Simulation summary

Task: estimate the r2SCAN result for EuGe (Cmcm).
Answer: electric field gradient Vzz at Eu -3.44 ×10²¹ V/m², electric field gradient asymmetry η at the europium nucleus 0.30, Eu quadrupolar coupling magnitude 75.0 MHz, position of the highest-frequency peak in the europium NQR spectrum 22.1 MHz, electric field gradient Vzz at Ge -10.9 ×10²¹ V/m² and electric field gradient asymmetry η at the germanium nucleus 0.62

Q: What does r2SCAN give for Y3Cu7Zn2 (R-3m)?
A: The electric field gradient Vzz at Zn is -3.42 ×10²¹ V/m², the electric field gradient asymmetry η at the zinc nucleus is 0.00, the Zn quadrupolar coupling magnitude is 10.1 MHz and the position of the highest-frequency peak in the zinc NQR spectrum is 3.03 MHz.